Computed values

Formula & Space group & System & Method & μ(Sn) [μ_B] \\
\hline
Co (cobalt) & Fm$\bar{3}$m, no. 225 & tin as a solute on the (111) face, unreconstructed vicinal (332) surface, close-packed B-type steps (triangular microfacet), terrace width 11.3 Å, Sn adatom in an fcc hollow site on the terrace, one per 7.3 Å of step length & RPBE on rescaled PBEsol geometries & 0.2 \\